compound, space group, measured, theory, theoretical electronic band gap [eV]
MgAl2TiO6, R3, -, r2SCAN meta-GGA, 3.8
Hf5Mn3Ir2, R-3m, -, r2SCAN meta-GGA, 0.0
Lu2MgSe4, Fd-3m, -, GW (G₀W₀@r²SCAN), 3.1
Fe5O8, C2/m, -, r2SCAN meta-GGA, 0.5
YbZrO3, Pnma, -, HSE06 hybrid DFT, 1.8
Ni2MgCa6, Immm, -, r2SCAN meta-GGA, 0.0
TaCsB2O6, Pmn21, -, DD-r²SCANH with spin-orbit coupling, 6.6
tetragonal Na3SbS4, P-421c, -, an optimally tuned hybrid with spin-orbit coupling, 3.9
Ra2AcSbO6, R-3, -, HSE06 hybrid DFT, 5.1
CaLiF3, Pnma, -, DFT (PBE), 7.8
Bi8Te3, R-3m, -, DFT (PBE), 0.0
AcNaCs2Cl6, Fm-3m, -, HSE06 hybrid DFT, 6.5
RbCs4Br5, P4/mmm, -, HSEsol, 5.5
CdHgAsI, Pmma, -, HSE06 hybrid DFT, 1.9
ThBiKS4, Pmc21, -, r²SCAN+rVV10, 2.3
CdSiAs2, C222, "CdSiAs2 (chalcopyrite, I-42d): band gap = 1.55 eV", HSE06 hybrid DFT, 1.1